Computed values

According to r²SCAN + SOC, orthorhombic SrCaAl₄O₈ in No. 44 has a spin-splitting energy ΔE (VB) of 0.00 meV and a spin splitting Δ_CB of 0.00 meV.

According to r²SCAN+U, Cs2NiCo3F12 in C2/m has a m_e* of 8.90 m_e.